Simulation summary

- RbCeSe2 (R-3m), (11-20) surface plane, slab thickness = 4.3 Å: MS1 surface energy 0.43 J/m^2
- In3BiSe (P2_1/m), (001) surface plane, slab thickness = 9.6 Å: PET-OMAD-S (machine-learned potential) surface energy 0.36 J/m^2
- Cs2MgBr4 (I4/mmm), (100) surface plane, slab thickness = 5.4 Å: GGA-PBEsol surface energy 0.13 J/m^2
- LaCo4B4 (P42/n), (001) surface, 3.8 Å film: HSE06 hybrid DFT (remark: doubtful: it includes the strain energy of another functional's geometry) surface energy 2.66 J/m^2
- MnCoGa (I4mm), (110) surface plane, slab thickness = 6.3 Å: HSE06 hybrid DFT (remark: doubtful: it includes the strain energy of another functional's geometry) surface energy 1.41 J/m^2
- Mn5Fe2Ni3 (Cmmm), (110) surface plane, slab thickness = 6.9 Å: SevenNet-0 (machine-learned potential) surface energy 1.74 J/m^2
- NbVC (C2/m), (010) surface plane, slab thickness = 6.0 Å: HSE06 hybrid DFT (remark: doubtful: it includes the strain energy of another functional's geometry) surface energy 3.25 J/m^2
- LuCuO3 (Pnma), (100) surface plane, slab thickness = 12.2 Å: GGA-PBEsol surface energy 1.12 J/m^2